Compound  Space group  Case  Theory  (V − V<sub>0</sub>)/V<sub>0</sub> [%]
Sr<sub>2</sub>HfTiO<sub>6</sub>  P4/mmm  at p = 5 GPa  GGA-PBEsol  -2.609
AlNbO4  P-4m2  at 8 GPa  GGA-PBE  -4.153
Sc<sub>2</sub>Pt<sub>8</sub>GaSb  R3m  at p = 3 GPa  GGA-PBEsol  -1.782
GeSb2Te4  I-4m2  at 2 GPa  GGA-PBEsol  -3.820
CoNi<sub>4</sub>Si<sub>10</sub>  I4/m  at p = 10 GPa  r²SCAN  -4.932
Ba<sub>2</sub>CuS<sub>3</sub>  P-6  at p = 6 GPa  GGA-PBE  -14.42
Hf2TiO6  P-3m1  at 10 GPa  GGA-PBEsol  -3.478
In<sub>2</sub>Al<sub>4</sub>NSb<sub>5</sub>  P3m1  at p = 6 GPa  GGA-PBEsol  -9.277
Sn<sub>3</sub>Ge<sub>2</sub>C<sub>9</sub>  R3m  at p = 1.5 GPa  rev-vdW-DF2  -1.316
Y<sub>2</sub>InGaS<sub>6</sub>  P-6m2  at p = 6 GPa  r²SCAN  -6.462
scandium aluminate (ScAlO<sub>3</sub>)  I4/mcm  at p = 6 GPa  GGA-PBEsol  -2.716
CaCu<sub>2</sub>Si<sub>2</sub>  I4/mmm  at p = 2 GPa  DFT-LDA  -1.750
MoWO<sub>5</sub>  I4mm  at p = 20 GPa  GGA-PBE  -23.75
TaTiC<sub>2</sub>  P4/mmm  at p = 15 GPa  GGA-PBEsol  -4.352
BeCdNCl  P3m1  at p = 20 GPa  GGA-PBEsol  -20.78
HfMoO5  I4mm  at 5 GPa  GGA-PBEsol  -3.678